DFT results

RbCuTeSe$_3$ (P2$_1$/m) by r²SCAN+rVV10 → N(E$_F$) with SOC 0.14 per eV per atom
NaFe2Cl8 (C2/m) by r²SCAN+U+rVV10 → energy above the convex hull 111 meV per atom, ρ 2.22 g cm⁻³
SrCaAg2 (P4/mmm) by r²SCAN → electronic DOS at the Fermi energy 0.78 per eV per atom
C16H8Cl2N2O2S2 (P-1) by r²SCAN+rVV10 → CBM effective mass 2.20 m₀
Ag2BiS3 (P-1) by r²SCAN → mean energy of the filled sulfur 3p states measured from the Fermi level -3.04 eV
BaCuV2O7 (Pnma) by r²SCAN → Pugh's ductility index (B/G) 2.36, P-wave velocity V$_P$ 5.40 km s⁻¹, shear sound velocity 2.81 km s⁻¹, average sound velocity 3.15 km s⁻¹, Debye characteristic temperature 388 K, minimum lattice thermal conductivity κ$_{min}$ 1.1 W/m-K
C20H17GeN (P-1) by r²SCAN → r2SCAN band gap before spin-orbit correction 4.21 eV
C$_{10}$H$_8$CuN$_{10}$ (P2$_1$/c) by r²SCAN+rVV10 → m$_h$* (∥ layers) 6.8 m₀, m*$_{DOS}$,h 4.9 m₀, N$_V$ (300 K) 2.7e+20 cm^-3, separation of the two highest valence bands in the VBM spin channel 0.00 eV, absolute energy difference between the majority- and minority-spin VBMs 0.09 eV
norrishite (K$_{0.5}$Li$_{0.5}$MnSi$_2$O$_6$) by r²SCAN+U → computed direct gap E$_g$^dir 2.76 eV
orthorhombic CaTiO3 (Pnma) by r²SCAN → avg. Bader charge (Ca) 1.60 e, avg. Bader charge (Ti) 2.34 e, avg. Bader charge (O) -1.31 e
PtSbP (P2$_1$3) by r²SCAN → atomic volume 19.1 Å³ per atom
AcNpO$_4$ (C2/c) by r²SCAN → atomic volume 15.7 Å³ per atom
Mg$_2$NiPdGe$_2$ (Ibam) by r²SCAN → maximum ρλ over the transport axes 14.2 ×10⁻¹⁶ Ω m²
BaSn$_2$F$_6$ (C2/c) by r²SCAN+SOC → energy separation of the spin-split valence bands 0.00 meV, valence-band spin-splitting constant 0.00 eV Å, spin-splitting energy ΔE (CB) 0.00 meV, spin-splitting parameter α of the conduction band 0.00 eV Å
Fr$_2$ReBr$_6$ (Fm$\bar{3}$m) by r²SCAN+rVV10 → formation energy per atom -1.25 eV atom⁻¹
MoRh$_6$Zn (P4/mmm) by r²SCAN → maximum ρλ over the transport axes 14.4 ×10⁻¹⁶ Ω m²
FeCoNi$_2$ (I4/mmm) by r²SCAN → real part of the dielectric constant at a wavelength of 633 nm -4.2, imaginary dielectric function ε$_2$(633 nm) 31
RbRhPuS$_3$ (P2$_1$/m) by r²SCAN+rVV10 → size of the spin moment per rhodium atom with spin-orbit interaction included 0.27 Bohr magnetons, size of the spin moment per plutonium atom with spin-orbit interaction included 4.15 Bohr magnetons
C$_{28}$H$_{46}$Ni (P$\bar{1}$) by r²SCAN+rVV10 → N$_V$ (300 K) 4.1e+20 cm^-3, separation of the two highest valence bands in the VBM spin channel 0.10 eV, absolute energy difference between the majority- and minority-spin VBMs 1.56 eV
RhAs$_2$O$_6$ (C2/m) by r²SCAN shifted to the HSE06 gap → computed absorption onset relative to the band gap 0.43 eV, threshold energy for direct absorption of 10 per micrometer 3.52 eV, α$_{dir}$(589 nm) 0.00 per μm, ideal solar cell efficiency for a 0.5 μm thick absorber with direct absorption only 7.7 %
SrRh2As2 (P4/nmm) by r²SCAN → maximum ρλ over the transport axes 44.7 ×10⁻¹⁶ Ω m², degree of spin polarization of the current 5 %
K$_2$HgSiTe$_4$ (I$\bar{4}$2m) by r²SCAN+rVV10 shifted to the HSE06 gap → computed absorption onset relative to the band gap 0.31 eV, threshold energy for direct absorption of 10 per micrometer 2.35 eV, α$_{dir}$(589 nm) 6.7 per μm, ideal solar cell efficiency for a 0.5 μm thick absorber with direct absorption only 23.8 %
SnP7 (P21/c) by r²SCAN → atomic volume 22.2 Å³ per atom
La5Cu4As4O4Cl2 (I4/mmm) by r²SCAN → abs(C$_Q$) for O 0.258 MHz, O NQR frequency ν$_{NQR}$ (highest line) 0.070 MHz, V$_{zz}$(Cl) -0.70 ×10²¹ V/m², η$_Q$(Cl) 0.00, abs(C$_Q$) for Cl 1.37 MHz, Cl NQR frequency ν$_{NQR}$ (highest line) 0.687 MHz
PrCuGe$_2$ (Cmcm) by r²SCAN (remark: metallic, and in good metals electrons carry most of the heat) → Pugh's ductility index (B/G) 1.94, P-wave velocity V$_P$ 4.58 km s⁻¹, shear sound velocity 2.53 km s⁻¹, average sound velocity 2.82 km s⁻¹, Debye characteristic temperature 312 K, minimum lattice thermal conductivity κ$_{min}$ 0.74 W/m-K
Na$_2$UTeO$_7$ (Ama2) by r²SCAN shifted to the HSE06 gap → refractive index along the a axis at 589 nm 1.91, index of refraction for b-polarized light (589 nm) 1.93, n (E ∥ c, λ = 589 nm) 1.92
ZrSnS$_4$ (C2/m) by r²SCAN+rVV10 → bulk modulus 35 GPa
Sc5Pd4Cu (P4/mmm) by r²SCAN → reflectance at 450 nm 22 %, reflectance at 550 nm 38 %, reflectance at 633 nm 57 %, reflectance at 650 nm 61 %
Ti$_2$Co$_3$In (P4/mmm) by r²SCAN → real part of the dielectric constant at a wavelength of 633 nm 17, imaginary dielectric function ε$_2$(633 nm) 27
Y$_2$AgSi$_3$ (Fmmm) by r²SCAN → V$_{zz}$(Ag) 3.73 ×10²¹ V/m², η$_Q$(Ag) 0.19
Sr$_2$NiHfO$_6$ (Fm$\bar{3}$m) by r²SCAN+U → computed band gap 1.12 eV
La$_5$Zn$_2$Te (I4/mcm) by r²SCAN → shear modulus of elasticity 18.5 GPa, E 48.1 GPa, lateral contraction ratio ν 0.30, ρ 6.43 g cm⁻³, bulk modulus B 39.9 GPa, universal elastic anisotropy index 0.20